Relaxed structures from a DFT study of Zn on Al's site near the interface of amorphous Al2O3 on amorphous InGa3Zn2O8

They can include metastable forms and reference structures, such as a clean host or a free molecule. Learned potentials proposed many of the starting structures, and made any amorphous part.

A periodic cell (Al103Ga60In20O316Zn41, charge -1), relaxed in HSE06:
540
Lattice="11 11 0 -11 11 0 0 0 25.3497" pbc="T T T"
O -3.159 9.37 0.221
O 7.888 9.354 0.221
Ga -2.601 14.931 0.218
Ga -2.65 4.001 0.255
O 0.236 9.911 0.259
O 0.297 20.929 0.286
In 2.549 3.859 0.407
In 2.539 14.922 0.389
Zn 7.521 11.275 0.628
O -5.428 7.227 0.672
Zn -3.536 11.301 0.676
Zn -7.375 11.687 0.682
Zn 3.557 11.716 0.67
O 5.87 7.145 0.891
Ga -1.443 9.085 0.935
Ga 5.534 16.261 0.929
Ga -1.395 20.103 0.928
Ga 3.24 7.251 1.024
Ga -5.41 16.222 0.959
Ga 3.456 18.364 0.97
O -2.083 5.55 1.137
O 3.734 5.455 1.139
O -2.03 16.484 1.148
O 3.683 16.489 1.111
O 1.433 7.788 1.233
O -5.183 14.174 1.196
O 5.781 14.188 1.182
In -0.01 17.205 1.218
O 1.528 18.735 1.168
In -0.047 6.191 1.282
O -2.037 2.895 1.603
O -1.994 13.853 1.593
Zn -0.043 13.887 1.648
Zn -0.076 2.89 1.677
O 0.334 11.987 1.724
O -7.955 13.3 1.716
O 2.937 13.333 1.668
O 0.376 0.993 1.8
O -7.708 10.126 1.752
O 3.251 10.184 1.767
Zn -9.557 9.71 1.902
Zn 1.407 9.78 1.879
O -2.042 10.546 2.145
O 8.997 10.533 2.152
O -4.745 11.358 2.206
O 6.317 11.358 2.173
O 0.753 15.498 2.33
O -1.111 18.799 2.318
O -1.138 7.811 2.358
O 0.586 4.506 2.468
Ga -4.975 13.106 2.633
Ga 6.082 13.101 2.591
O 3.917 7.822 2.683
O -5.014 5.539 2.764
Zn -2.704 6.43 2.797
O -7.069 7.829 2.758
O -4.982 16.446 2.815
Zn -2.677 17.41 2.775
Ga 5.633 7.271 3.115
O -3.766 8.02 3.095
Ga -0.733 11.402 3.124
O 7.287 7.983 3.233
Ga 10.289 11.379 3.159
Zn -2.284 3.678 3.305
Ga -5.393 7.305 3.332
Zn -2.314 14.661 3.271
Ga -7.145 9.89 3.466
Ga 3.84 9.927 3.457
In -3.718 10.023 3.476
In 7.298 10.006 3.46
Ga -8.177 13.024 3.488
Ga 2.834 13.047 3.453
O 0.358 9.874 3.603
O 0.38 20.834 3.61
O 4.668 13.555 3.832
O 0.994 6.773 3.941
O -3.716 13.437 3.944
O -6.345 13.545 3.896
O 7.282 13.458 3.949
Zn -6.225 15.591 3.944
Zn 4.784 15.587 3.887
O 0.953 17.741 3.892
Ga -0.263 8.104 3.973
Ga -0.294 19.082 3.96
Ga 1.241 4.856 4.131
Ga 1.263 15.837 4.068
O -8.129 11.358 4.16
O 2.867 11.403 4.166
O -1 1.845 4.295
O -2.317 5.252 4.324
Zn 2.879 7.145 4.298
O -0.999 12.841 4.286
O -2.277 16.221 4.309
Zn 2.804 18.147 4.291
O -5.58 9.761 4.403
O 5.419 9.813 4.371
O 1.749 2.954 4.61
O 1.761 13.981 4.569
O 3.092 5.195 4.69
O 3.114 16.222 4.657
O 5.062 7.221 5.033
O -8.039 8.917 5.03
O 2.958 8.956 4.984
O -2.39 10.676 4.968
O 8.626 10.683 4.956
Zn -9.399 10.331 5.128
Zn 1.594 10.361 5.114
O -5.851 7.222 5.158
Ga -2.695 12.52 5.222
Ga 8.308 12.526 5.22
Ga 5.487 13.464 5.538
O -0.954 8.035 5.649
Ga -5.517 13.461 5.59
O 5.905 15.272 5.612
O -0.963 19.025 5.638
O -5.09 15.262 5.654
O 0.528 15.713 5.816
Zn -0.273 2.901 5.868
O 0.527 4.706 5.872
Ga 4.632 8.859 5.906
Zn -0.306 13.932 5.86
Ga -6.386 8.847 5.975
O -4.351 12.168 6.147
O 6.648 12.177 6.126
In -3.194 4.979 6.223
In -3.186 15.981 6.201
Zn 4.822 5.928 6.393
Zn 4.801 16.856 6.414
O -2.237 2.862 6.512
In 2.459 3.871 6.528
O -2.239 13.853 6.508
In 2.44 14.874 6.505
Zn -0.254 6.35 6.613
Zn -0.253 17.343 6.588
In -1.886 9.575 6.715
In 9.119 9.578 6.703
O 0.592 10.302 6.713
O 4.052 13.456 6.719
O 0.583 21.302 6.714
O -6.953 13.439 6.761
O -6.455 10.433 7.001
O 4.547 10.44 6.96
O -3.902 9.172 7.249
O 7.099 9.185 7.224
Ga -4.688 10.815 7.395
Ga 6.308 10.824 7.367
O 0.954 13.493 7.448
O 0.973 2.474 7.466
O -1.826 5.746 7.485
O 1.326 7.066 7.514
O -1.807 16.715 7.471
O 1.327 18.068 7.483
O -4.681 17.042 7.634
O 3.663 5.104 7.729
O -4.699 6.006 7.662
O 4.237 8.043 7.729
O 3.617 16.091 7.735
O -6.778 8.04 7.788
Ga 0.862 8.763 7.796
Zn -9.489 11.604 7.776
Zn 1.495 11.626 7.757
Ga 0.857 19.756 7.791
O -2.143 11.26 8.101
O 8.866 11.26 8.101
Ga 4.439 12.923 8.426
O -0.88 8.862 8.491
Ga -6.555 12.917 8.469
In -2.964 13.217 8.489
In 8.044 13.218 8.491
O -0.889 19.834 8.468
Ga 3.871 9.774 8.618
Zn 2.888 6.708 8.711
Ga -7.133 9.773 8.673
O -4.876 12.158 8.72
O 6.119 12.168 8.694
Zn 2.867 17.695 8.706
In -4.823 7.818 8.785
In 6.18 7.835 8.764
O -8.958 9.515 8.923
O 2.065 9.496 8.926
O -7.843 11.723 8.895
O 3.147 11.732 8.854
Ga -5.578 15.845 8.903
O -3.898 14.997 9.024
Ga 5.447 15.829 8.95
O -3.876 3.99 9.07
Ga 0.375 2.743 9.228
Ga 0.363 13.744 9.219
Zn -2.235 16.127 9.236
Zn -2.217 5.132 9.251
O -1.344 3.223 9.545
O -1.357 14.219 9.546
O -5.519 9.691 9.642
O 5.471 9.703 9.61
O 4.479 14.295 9.64
O 0.259 0.878 9.719
O 0.264 11.875 9.698
O -6.518 14.305 9.658
Ga -1.402 10.947 9.804
Ga 9.592 10.958 9.809
O 1.604 3.958 9.865
O 4.846 6.308 9.947
Ga -1.497 7.917 9.934
O 1.594 14.953 9.861
Ga -1.508 18.907 9.917
O -6.139 6.29 9.974
O -3.215 7.316 9.979
O -3.227 18.316 9.969
Zn 1.948 11.038 10.347
O -0.93 6.244 10.382
Zn -9.068 11.04 10.37
O -0.953 17.233 10.381
Zn -4.702 11.237 10.58
Zn 6.286 11.252 10.554
O -2.779 12.015 10.58
O 8.214 12.028 10.573
O 2.094 17.901 10.638
O 2.124 6.902 10.666
Ga 3.08 3.345 10.84
Ga 3.079 14.345 10.828
O -1.209 9.482 11.005
O -1.217 20.476 10.984
In 0.729 5.402 11.217
In 0.713 16.393 11.204
O -8.016 9.79 11.349
O 2.98 9.797 11.357
O -8.55 12.742 11.52
O 2.448 12.742 11.505
In -1.835 2.612 11.687
In -1.839 13.596 11.693
Zn -3.168 17.306 11.739
Zn -3.156 6.322 11.754
Ga 4.421 6.368 11.751
Ga 4.444 17.356 11.775
Ga 2.199 8.281 11.922
Ga 2.199 19.268 11.9
O 3.568 4.66 12.049
O 3.576 15.651 12.045
O -0.015 3.558 12.079
O -2.811 4.457 12.14
O -5.675 12.011 12.084
O 5.329 12.019 12.071
O -0.02 14.541 12.079
O -2.814 15.445 12.142
O -4.921 6.92 12.417
O 6.067 6.905 12.403
Zn -7.318 11.137 12.547
Zn 3.689 11.148 12.536
O -0.7 1.067 12.811
Ga 1.08 1.526 12.801
O -0.695 12.055 12.822
Ga 1.081 12.533 12.793
Ga -1.148 20.092 12.834
Ga -1.14 9.112 12.864
O 3.505 7.467 12.992
O -2.497 7.853 12.975
O 0.629 8.33 13.012
O 3.495 18.457 12.984
O -2.507 18.84 12.958
O 0.625 19.316 12.986
O 0.655 5.657 13.315
O 0.671 16.639 13.3
Ga -4.798 12.844 13.428
Ga 6.199 12.854 13.417
Ga 6.734 8.232 13.536
O -9.028 11.046 13.523
O 1.99 11.065 13.521
Ga -4.254 8.246 13.555
O -2.955 13.096 13.623
O 8.039 13.099 13.613
O -4.992 14.652 13.7
O 6.004 14.662 13.688
Al -3.167 4.092 13.83
O -4.424 10.039 13.801
O 6.564 10.024 13.788
Zn -6.862 15.133 13.778
Al -3.165 15.083 13.835
Al 0.157 15.057 13.85
Zn 4.126 15.125 13.783
Al 0.159 4.065 13.852
O 1.38 2.79 14.037
O 1.384 13.79 14.038
Al 0.712 7.071 14.301
Al 0.722 18.059 14.274
O 9.717 10.021 14.415
O -1.277 10.026 14.455
O -1.463 4.012 14.589
Ga -1.541 11.941 14.585
Ga 9.451 11.944 14.567
O -1.46 15.022 14.598
O -3.489 5.611 14.791
Al -7.243 7.503 14.829
Al 3.762 7.5 14.829
O -3.488 16.601 14.797
O 4.222 5.705 15.025
O 4.213 16.705 15.018
O -5.221 7.615 15.095
O 5.794 7.606 15.099
O -7.603 9.301 15.1
O 3.414 9.304 15.098
O -5.463 12.355 15.136
O 5.531 12.354 15.125
Al -8.967 10.47 15.162
Al 2.055 10.481 15.151
O 2.114 6.816 15.28
Al -4.501 10.838 15.34
Al 6.493 10.834 15.321
O 2.107 17.815 15.276
O -0.655 18.28 15.314
O -0.657 7.293 15.354
O 3.33 3.432 15.515
O 3.324 14.433 15.522
Al -5.11 5.795 15.618
Al -5.104 16.785 15.632
Al -2.228 6.512 15.747
Al -2.21 17.489 15.734
Al 1.519 2.518 15.812
Al 1.514 13.516 15.817
O -0.434 1.903 15.866
O 0.856 4.3 15.852
Al 2.558 5.135 15.856
O -2.91 11.379 15.923
O 8.087 11.369 15.903
O -0.422 12.914 15.872
O 0.85 15.299 15.862
Al 2.551 16.136 15.859
Al -1.025 19.995 15.904
Al -1.018 9.009 15.969
O 0.727 9.662 16.025
O -8.67 11.958 16.045
O 0.69 20.656 16.044
O -2.715 8.234 16.096
O 2.346 11.964 16.053
O -2.693 19.217 16.093
Al -6.171 13.697 16.179
Al 4.825 13.695 16.177
Al -1.148 3.555 16.365
Al -1.132 14.569 16.383
O -5.234 9.798 16.53
O 5.78 9.794 16.524
O -5.136 15.125 16.494
O 5.855 15.127 16.469
Al 6.637 8.209 16.738
Al 4.116 9.349 16.742
Al -6.898 9.353 16.749
Al -4.381 8.214 16.753
O -2.844 2.866 16.945
O -1.961 5.175 16.916
O -1.943 16.186 16.934
O -6.903 7.638 17.008
O 4.103 7.638 17.013
O -2.828 13.877 16.963
O -4.259 6.376 17.16
O -4.242 17.37 17.173
Al -3.63 4.414 17.345
Al -3.61 15.424 17.366
Al -2.95 12.216 17.487
Al 8.049 12.206 17.471
O 2.655 5.301 17.599
O -8.067 10.195 17.631
O 2.971 10.207 17.641
O 2.642 16.305 17.603
O -6.61 12.94 17.667
O 4.409 12.96 17.684
O 1.632 2.579 17.751
Al 1.22 9.638 17.754
O 1.638 13.582 17.766
Al 1.182 20.623 17.782
Al -8.242 12.026 17.914
Al 2.78 12.039 17.918
Al 2.931 6.973 18.146
O -0.722 9.146 18.064
Al 2.933 17.974 18.146
O -0.586 3.483 18.168
O 1.484 7.975 18.221
O -0.573 14.487 18.198
O 1.479 18.957 18.236
O -0.716 20.129 18.158
Al 1.275 4.342 18.331
O -4.372 11.615 18.338
O 6.628 11.614 18.326
Al 1.278 15.347 18.354
Al 0.01 1.813 18.506
O 0.217 5.751 18.541
O -4.103 8.519 18.486
O 6.93 8.531 18.461
O -1.528 11.844 18.472
O 9.451 11.82 18.473
Al 0.033 12.819 18.535
O -10.014 11.229 18.566
O 0.998 11.221 18.572
O 0.213 16.743 18.616
Al -1.454 5.1 18.871
Al -3.675 6.816 18.933
Al -0.159 7.45 18.927
Al -3.667 17.835 18.936
O -1.922 6.903 18.984
Al -1.444 16.07 18.963
Al -0.168 18.453 18.971
O -3.424 4.792 19.052
O -3.393 15.778 19.087
O -1.921 17.868 19.086
Al -5.777 12.54 19.211
Al 5.246 12.575 19.238
Al -1.422 10.276 19.321
Al -4.538 10.043 19.428
Al 6.451 10.057 19.372
Al 9.529 10.267 19.369
O -6.225 9.369 19.612
O 4.807 9.321 19.656
O -7.516 11.931 19.667
O 3.457 11.953 19.67
O 3.516 6.795 19.779
O 3.572 17.79 19.76
O 1.971 4.24 20.05
O -4.935 6.422 20.123
O 6.021 6.421 20.059
O -4.967 13.917 20.128
O 1.989 15.256 20.069
O 0.56 1.913 20.21
O -2.913 10.112 20.197
O 8.025 10.079 20.231
O 0.589 12.904 20.244
O 6.104 13.86 20.195
Al 1.122 11.149 20.463
Al -9.942 11.176 20.466
Al -4.779 15.7 20.523
Al 6.278 15.657 20.548
O -1.217 4.834 20.589
Al -6.003 7.837 20.596
Al 4.989 7.814 20.65
O 2.23 9.73 20.606
O -8.846 9.756 20.579
O 5.738 11.425 20.587
O -5.184 11.464 20.622
O 0.27 7.505 20.652
O -0.433 10.322 20.743
Al -7.166 10.454 20.669
Al 3.909 10.499 20.665
O -1.127 15.707 20.688
O 0.262 18.514 20.688
Al 3.006 5.489 20.821
Al 3.051 16.502 20.823
O -0.492 21.374 20.793
Al 1.337 3.054 21.236
Al 1.423 14.035 21.242
O 4.451 4.629 21.418
O 4.462 15.582 21.387
Al 0.083 5.832 21.49
Al 1.82 8.132 21.531
O -4.65 8.667 21.491
Al -4.341 12.824 21.469
Al 0.145 16.836 21.536
Al 1.792 19.181 21.535
O 6.352 8.508 21.62
Al 6.71 12.672 21.593
O -7.32 8.251 21.848
O 1.84 6.212 21.919
O 3.678 8.105 21.924
Al -3.279 9.6 21.857
Al 7.648 9.59 21.909
O 1.905 17.283 21.91
O -3.681 4.864 22.04
O 8.394 13.324 21.963
O -2.67 13.366 21.963
O -3.743 15.895 22.029
Al -1.942 4.217 22.111
Al -2.059 15.226 22.139
O 0.253 3.971 22.226
O 1.103 11.399 22.258
O -9.905 11.453 22.256
O 2.786 13.43 22.252
O -8.283 13.525 22.284
O 0.545 15.009 22.385
O 3.982 10.89 22.493
O -7.013 10.979 22.46
Al -0.272 10.177 22.564
Al -0.307 21.261 22.616
O -1.806 9.062 22.688
Al -6.786 14.399 22.669
Al 4.239 14.368 22.651
O -1.83 20.132 22.749
O -1.147 6.025 22.783
O -3.794 11.114 22.822
O 7.016 11.072 22.751
O -5.304 13.439 22.83
O -1.111 17.07 22.765
O 5.724 13.457 22.865
O 0.897 8.816 23.032
Al 2.568 11.807 23.039
Al -8.442 11.869 23.036
O 0.89 19.883 23.035
Al -4.335 5.776 23.41
O -5.898 6.433 23.359
Al -6.715 7.936 23.448
Al -2.471 12.364 23.442
Al -1.68 7.485 23.536
Al 4.272 7.88 23.54
Al -5.538 10.841 23.478
Al 5.428 10.757 23.546
Al -4.329 16.773 23.462
Al -1.651 18.521 23.529
O 5.097 6.38 23.609
Al 8.825 12.835 23.623
O -0.97 11.483 23.832
O 10.11 11.618 23.944
O -1.666 14.792 23.918
O -1.768 3.628 23.957
O -3.357 7.146 23.997
Al 0.097 14.979 24.049
O -3.313 18.117 24.012
Zn 0.177 4.173 24.09
O -5.532 9.17 24.074
O 5.443 9.101 24.206
O -6.861 14.467 24.427
O 4.11 14.485 24.411
O -8.035 8.048 24.611
O 2.923 7.998 24.677
O -8.806 11.556 24.692
O 2.128 11.553 24.687
O -4.305 4.649 24.841
Al 1.083 8.387 24.787
Al -5.207 13.598 24.764
Al 5.765 13.553 24.759
O -4.269 15.56 24.821
Al 1.137 19.436 24.775
O 5.137 11.842 24.907
O -5.783 11.852 24.903
O -3.397 12.908 24.851
O 7.555 12.882 24.869
O -0.692 7.717 24.99
Al -4.366 8.213 25.02
O 0.976 16.156 24.999
O -0.639 18.735 24.98
Al 6.691 8.16 25.078
O 0.543 13.598 25.051
O 0.716 2.648 25.219
O 1.178 5.354 25.167
Al 0.416 11.759 25.195
Al 0.51 0.812 25.275
